Calculated properties

interstitial H near the interface of HfO2/SiO2 on Si(110), 0.1 Å into the Si from interface 1, the upper (110) face of Si against SiO2, bonded to 1 O at charge +1, bonded to 1 Si at charge -1, Fermi level at the VBM of Si, against H2 molecules; HSE (remark: one site in one model; not checked against measurements); formation energy (q = -1) 2.11 eV
N on O's site near the interface of amorphous Al2O3 on amorphous InGa3Zn2O8, 6.3 Å into the amorphous InGa3Zn2O8 from interface 1, at a site bonded to 1 Ga + 2 In + 1 Zn, Fermi level at the VBM of amorphous InGa3Zn2O8, against N2 molecules and O2 molecules; r²SCAN (remark: one site in one model; includes a wider rearrangement of the stack; its depth differs with its charge; not checked against measurements); formation energy (q = +2) 2.37 eV
CH₃N(CH₂)CH₃ adsorbate on NiAl(100), Al-terminated; RPBE//rev-vdW-DF2 (remark: the same calculation in rev-vdW-DF2 missed its lab check); energy of formation from CH₄(g), NH₃(g) and H₂(g) 2.68 eV
interstitial carbon close to the interface of Al₂O₃ with the (0001) face of 4H-SiC, 1.0 Å into the amorphous Al2O3 from interface 1, the Si face, (0001), of 4H-SiC against Al2O3, bonded to 1 O + 1 Si at charge +2, bonded to 1 Al + 1 H + 1 O + 1 Si at charge -2, Fermi level at the VBM of 4H-SiC, against graphite; HISS (remark: one site in one model; includes a wider rearrangement of the stack; not checked against measurements); formation energy (q = +2) 1.08 eV; formation energy (q = +1) 2.49 eV; formation energy (q = 0) 4.23 eV
W replacing Hf near the interface of amorphous HfO₂ on a single WS₂ layer, 5.7 Å into the amorphous HfO2 from interface 1, at a site bonded to 6 O, Fermi level at the VBM of monolayer WS2, against bcc W and hcp Hf; r2SCAN+rVV10 (remark: one site in one model; not checked against measurements); formation energy (q = +2) 2.36 eV; formation energy (q = +1) 3.87 eV; formation energy (q = 0) 5.97 eV
Ti(CH₃)₂ on a C54 TiSi₂(131) surface terminated by both Si and Ti atoms (indexed with a < b < c); RPBE//rev-vdW-DF2 (remark: the same calculation in rev-vdW-DF2 missed its lab check); formation energy w.r.t. Ti(s) + CH₄(g) + H₂(g) 0.03 eV
Al(CH₃)₂ClI adsorbed on the Al/Cu-terminated (001) surface of η2-CuAl, indexed with b < c < a; optB88-vdW//rev-vdW-DF2 (remark: the same calculation in rev-vdW-DF2 missed its lab check); ΔE_f (vs. Al(s), CH₄(g), HCl(g), HI(g), H₂(g)) -3.43 eV
atomic N adsorbed on Ir(111) precovered with 1.9 (MeCp) per nm², 1.61 nm² cell; optB88-vdW//rev-vdW-DF2 (remark: the same calculation in rev-vdW-DF2 missed its lab check on clean surfaces); formation energy relative to NH₃(g) and H₂(g) 0.58 eV